First-principles data

According to PBE, AuPt [#123] (remark: doubtful: it includes the strain energy of another functional's geometry) has a mixing enthalpy (reference states: Pt and Au, both in space group Fm-3m) of 94.29 meV atom⁻¹.